DFT-r2SCAN gives orthorhombic La4Pt2CuAg5 [Fmm2, no. 42] a volume of 23.7 Å³/atom.

DFT-r2SCAN gives Ta2Al3Co3 [C222] (remark: doubtful) an electronic density of states near the Fermi level (within about 0.4 eV) of 0.639 states/eV per atom, a spin polarisation of the electronic states near the Fermi level of 10.13 %, a highest Γ-point phonon frequency of the simulation cell of 400.8 1/cm and a highest spin magnetic moment among all atomic sites of 1.524 μB.

r2SCAN+rVV10 predicts that orthorhombic ordered InAs0.4Sb0.6 [Imm2, no. 44] has a calculated bandgap energy of 0.00 eV. Measurements on InAs0.4Sb0.6 (alloy, F-43m) find an optical gap of 0.1 eV (298 K, approximate composition of gap minimum; may be raised by Moss-Burstein shift, optical absorption).

DFT-r2SCAN predicts that Ag2CaPbBr6 [R3] (on the lattice of Na2CaPbBr6) has a minimum optical phonon frequency ω_min at the Γ point (imaginary modes negative) of 33.94 1/cm.

DFT-PBEsol predicts that hexagonal ScS [P63/mmc, no. 194] has a minimum optical phonon frequency ω_min at the Γ point (imaginary modes negative) of 211.3 1/cm.

PET-OMat-S (machine-learned potential) predicts that monoclinic TiNb4 [C2/m, no. 12] has a bulk elastic modulus of 153 GPa.

DFT (LDA) gives MoSi2-type Au2Al [I4/mmm] (+1.6% uniaxial strain along [110]) a minimum optical phonon frequency ω_min at the Γ point (imaginary modes negative) of 87.50 1/cm.

rev-vdW-DF2 predicts that Si2CGe [Pmn21] (+2.4% uniaxial strain along [010]) has an electronic density of states near the Fermi level (within about 0.2 eV) of 0.170 states/eV per atom.

optB86b-vdW gives orthorhombic Ca3SeSiC2 [Cmmm, no. 65] (remark: doubtful) a direction-averaged hole mass m_h (harmonic mean) of 0.755 mₑ.

HSE06+D3 gives monoclinic AlSBr [C2/m, no. 12] (remark: without LO-TO splitting) a highest optical phonon frequency at Γ of 514 1/cm.

DFT-PBEsol predicts that orthorhombic La2Cu2In [Immm, no. 71] has a bulk elastic modulus of 66 GPa.

CAM-B3LYP gives tetragonal AgGa4AlSe8 [P-42m, no. 111] a volume of 25.8 Å³/atom.